DFT results

[GGA-PBEsol] rhombohedral CdCs2Te2O6 in R-3m, no. 166: formation energy from the elements = -1.4 eV/atom
[GGA-PBEsol] WMoP3N in Cm: formation energy from the elements = -0.4 eV/atom
[PET-OMat-S (machine-learned potential)] orthorhombic Bi3CoPt2Lu3 in Imm2, no. 44: formation energy from the elements = -0.8 eV/atom
[SCAN] trigonal NbTaC2 in P3m1, no. 156 (remark: doubtful: it includes the strain energy of another functional's geometry): formation energy from the elements = -0.7 eV/atom
[GGA-PBE] monoclinic La2O3: formation energy from the elements = -3.4 eV/atom [measured: La2O3 (A-type, P-3m1): formation enthalpy -1793.7 kJ/mol (298 K)]
[PET-OMat-S (machine-learned potential)] rhombohedral AlGaIn2Sb4 in R3m, no. 160: formation energy from the elements = -0.1 eV/atom
[GGA-PBE] rhombohedral Ag4SrPSb in R3m, no. 160 (remark: doubtful: it includes the strain energy of another functional's geometry): formation energy from the elements = -0.3 eV/atom
[MACE-MPA-0+D3(BJ) (machine-learned potential)] trigonal SnHfS4 in P3m1, no. 156: formation energy from the elements = -1.1 eV/atom
[PBE+D3(BJ)] orthorhombic SnCdO3 in Pnma, no. 62: formation energy from the elements = -1.6 eV/atom
[GGA-PBEsol] tetragonal SnNbSr2O6 in I4/m, no. 87: formation energy from the elements = -2.6 eV/atom
[r²SCAN] Sr2HfSnO6 in P4/mmm, started as P4/mmm (remark: doubtful: it includes the strain energy of another functional's geometry): formation energy from the elements = -3.0 eV/atom
[BLYP] SnOHCl in Pmm2: formation energy from the elements = -1.0 eV/atom